Simulation summary

* Si(001)-(2×1):H surface (termination intact outside the sites involved), band of the wag of BH2 bonded to Ge and Si (one mode per cell) at the reacting site after the step B2H6(g) → BH3* + BH3(g) (at the two atoms of one dimer (bare Si and bare Ge)), 2.4 nm² supercell: r²SCAN+rVV10 (remark: the product may have lower forms) harmonic wavenumber 784 cm-1, harmonic wavenumber with D in place of H 601 cm-1
* (101)-oriented alpha-cristobalite SiO2 with 4.9 Q3 Si-OH surface sites per nm², band of the bend of OH bonded to Si (2 modes per cell) at the reacting site after the step O-H* + Si(nPr)Cl3 → O-SiCl3* + C3H8, 1.6 nm² supercell: rev-vdW-DF2 (remark: such values missed their lab check in r2SCAN+rVV10; the product may have lower forms; less sure, as it couples to atoms that were held) harmonic wavenumber (intensity-weighted mean) 859 cm-1
* gaseous TaFCl, name: chlorofluorotantalum: ωB97X-D3(BJ) (remark: a ground state's spin is unsure) harmonic wavenumber (mode 1 of 3 in ascending order) 28 cm-1, harmonic wavenumber (mode 2 of 3 in ascending order) 388 cm-1, harmonic wavenumber (mode 3 of 3 in ascending order) 655 cm-1
* InGaZnO4 in P2/m, vacancy of Ga next to interstitial H, Ga and Zn ordered in rows, charge -2, Cs symmetry, local vibrational mode: the highest of 3, mainly a stretch of O-H: HSE06 at r²SCAN's lattice harmonic wavenumber 3527 cm-1
* otherwise H-covered 4H-SiC(000-1) with bilayer steps, band of the C-H stretch of CH bonded to three Si (one mode per cell) at the reacting site after the step SiH4(g) → SiH3* + H* (at an atom of a step's edge and the lower terrace's nearest (bare Si and bare C); with very narrow terraces), 2.6 nm² supercell: PBEsol (remark: the product may have lower forms) harmonic wavenumber 2929 cm-1
* Cu(111) with no preadsorbed species, band of the twist of CH2 bonded to C and S (mixed with the rock of CH3 bonded to C; the higher in wavenumber of 2 such; one mode per cell) at the reacting site after the step EtSH → SEt* + H* (EtSH dissociates at a bond to H), 0.9 nm² supercell: rev-vdW-DF2 (remark: such values missed their lab check in r2SCAN+rVV10; the product may have lower forms) harmonic wavenumber 1204 cm-1
* Ge(100)-(2×1) with the dangling bond of each dimer atom saturated by H, band of the bend of GeH bonded to three Ge (2 modes per cell) at the reacting site before the step Ge-H* + HfCl4 → Ge-Cl* + HfHCl3, 1.3 nm² supercell: r²SCAN+rVV10 harmonic wavenumber (intensity-weighted mean) 555 cm-1, harmonic wavenumber with D in place of H 396 cm-1
* Co(0001), with a full layer of H in fcc hollows, band of the in-plane vibration of H bonded to three Co (the 4th highest in wavenumber of 4 such; 6 modes per cell), 0.8 nm² supercell: r²SCAN+rVV10 (remark: such values missed their lab check in r2SCAN+rVV10) harmonic wavenumber (intensity-weighted mean) 927 cm-1, harmonic wavenumber with D in place of H 656 cm-1
* corundum (Al2O3), C–N defect pair (CAl–NO), charge 0, C1 symmetry, local vibrational mode: the 2nd highest of 3: RPBE at r²SCAN's lattice (remark: its lab check passed, but had no case like this) harmonic wavenumber 1121 cm-1
* bixbyite In2O3 in Ia-3, Zr on In's site next to interstitial O, charge +1, C1 symmetry, local vibrational mode: the highest of 2, mainly a stretch of O-O: r2SCAN (remark: its lab check passed, but had no case like this) harmonic wavenumber 918 cm-1, harmonic wavenumber (¹⁸O in place of ¹⁶O at the defect's O) 894 cm-1, harmonic wavenumber (¹⁸O in place of ¹⁶O at an O 1.47 Å from the defect's O) 893 cm-1
* MgO in Fm-3m, B on Mg's site next to interstitial H, charge 0, C3v symmetry, local vibrational mode: the highest of 4, mainly a stretch of B-H: RPBE at r²SCAN's lattice harmonic wavenumber 3005 cm-1
* β-Si3N4 in No. 176, Ti–H defect pair (Ti_Si–H_i), charge -1, Cs symmetry, local vibrational mode: the 5th highest of 8, mostly of atoms other than the defect's H: r2SCAN (remark: may lie within the host's longitudinal optical band) harmonic wavenumber 1148 cm-1
* (-111)-oriented monoclinic HfO2 with a bare surface, band of the Mo-Cl stretch of Cl bonded to Mo (one mode per cell) at the reacting site after the step MoO2Cl2 → MoO2Cl* + Cl*, 1.3 nm² supercell: rev-vdW-DF2 (remark: such values missed their lab check in r2SCAN+rVV10; the product may have lower forms) harmonic wavenumber 403 cm-1
* (10-10) face of AlN whose topmost Al atoms each carry one NH2 and whose topmost N atoms each carry one H, band of the bend of NH bonded to three Al (the lower in wavenumber of 2 such; 2 modes per cell) at the reacting site before the step N-H* + HfCl4 → N-HfCl3* + HCl, 0.9 nm² supercell: HSE06-D3(BJ) harmonic wavenumber (intensity-weighted mean) 951 cm-1
* gaseous MoSCl2⁻, quartet, anion of: dichlorosulfidomolybdenum: ωB97X-D3(BJ) harmonic wavenumber (mode 1 of 6 in ascending order) 79 cm-1, harmonic wavenumber (mode 2 of 6 in ascending order) 96 cm-1, harmonic wavenumber (mode 3 of 6 in ascending order) 122 cm-1, harmonic wavenumber (mode 4 of 6 in ascending order) 327 cm-1, harmonic wavenumber (mode 5 of 6 in ascending order) 382 cm-1, harmonic wavenumber (mode 6 of 6 in ascending order) 533 cm-1
* gaseous HCOF⁺, doublet, cation of: formyl fluoride: ωB97X-D3(BJ) harmonic wavenumber (mode 1 of 6 in ascending order) 515 cm-1, harmonic wavenumber (mode 2 of 6 in ascending order) 1008 cm-1, harmonic wavenumber (mode 3 of 6 in ascending order) 1193 cm-1, harmonic wavenumber (mode 4 of 6 in ascending order) 1320 cm-1, harmonic wavenumber (mode 5 of 6 in ascending order) 1619 cm-1, harmonic wavenumber (mode 6 of 6 in ascending order) 3005 cm-1